Q: What does HSE06+rVV10 on r2SCAN+rVV10 geometries give for a single Ca atom on free-standing graphene with a divacancy whose rim is decorated with one H on each of its 4 atoms (remark: not checked against measurements)?
A: The trans-sheet penetration energy barrier measured from the as-landed position is 2.24 eV and the through-sheet diffusion barrier from the deepest site is 2.37 eV.

Task: estimate the rev-vdW-DF2 result for CH₃CO* → CH₃* + CO* on Ir(211) (remark: this method missed its lab check).
Answer: activation energy from the adsorbed reactant 0.90 eV

Q: What does PBE0-D3(BJ)//ωB97X-D3(BJ) give for gaseous HfCpMe3 (name: (cyclopentadienyl)trimethylhafnium) (remark: not checked against measurements)?
A: The vertical ionization energy is 8.59 eV and the adiabatic ionization potential is 8.21 eV.

Task: estimate the ωB97X-D3(BJ) result for gaseous NiCl2 (name: nickel dichloride).
Answer: zero-point energy correction 0.064 eV